crystal  symmetry  system  method  result
triclinic Ca4O20Si4Sn3Ti  P-1, triclinic  gap: HSE06, wavelength: 589, thickness: 500  r2SCAN with independent particles and HSE06's gap  polarization anisotropy of the absorption onset 0.08 eV; absorption coefficient at 589 nm 0.00 per μm; theoretical maximum solar cell efficiency for a film 500 nm thick 0.0 %; electronic contribution to the relative permittivity at the independent-particle level 3.14; V-number 48.0
Ta2Al4C5  R-3m  -  DFT-r2SCAN  theoretical VBM–CBM gap 0.00 eV
triclinic B4Ni3O10Zn  P1, triclinic  -  Boltzmann equation in r2SCAN+U  relative contribution of phonon coherences to the lattice thermal conductivity at 300 K (BTE, r2SCAN+U) 7.99 %; mean relative phonon linewidth at 300 K (BTE, r2SCAN+U) 2.09 %
cubic As3Ga4Sb  P-43m, cubic  -  r2SCAN+rVV10  mass density 5.41 g/cm3; decomposition energy ΔE_d (compound minus competing phases) 29 meV per atom; E_coh per atom 3.36 eV atom⁻¹
orthorhombic lithium magnesium chloride (Li2MgCl4)  Imma, orthorhombic  -  Boltzmann equation in r2SCAN  ratio of coherence conductivity κ_c to total lattice thermal conductivity κ_L at 300 K (BTE with the r2SCAN functional) 16.20 %; κ_ph anisotropy ratio (max/min, 300 K, r2SCAN-BTE) 1.58; lattice contribution to the thermal conductivity along the least conducting axis at 300 K, calculated by solving the BTE with the r²SCAN functional 1.96 W/(m·K); average relative linewidth ⟨Γ/ω⟩ at 300 K from the r2SCAN phonon Boltzmann equation 5.76 %; Tr(κ_L)/3 (r2SCAN, T = 300 K) 2.34 W/(m·K)
orthorhombic magnesium cadmium telluride (MgCd2Te3)  Imm2, orthorhombic  -  DFT-HSE06  theoretical direct gap E_g^dir 2.12 eV
Tl6IO12  R-3  -  DFT-r2SCAN  phonon-limited resistivity at 300 K along the most conductive direction (r2SCAN) 20.77 micro-ohm cm; ratio of the largest to the smallest principal resistivity calculated with r2SCAN 1.06; phonon-limited resistivity at 77 K from the Ziman formula (r2SCAN) 1.68 micro-ohm cm; r2SCAN phonon-limited TCR at 300 K 0.470 % per K; τ_Drude (300 K, r2SCAN) 33.1 fs; r2SCAN plasma frequency 2.64 eV
chalcopyrite N2NaP  I-42d, tetragonal  -  a model fitted to full electron-phonon transport (PBEsol, on bands fitted to HSE06's, with spin-orbit coupling)  maximum n-type power factor (direction-averaged, from a model fitted to full matrix elements) 5.1 μW/(cm K²)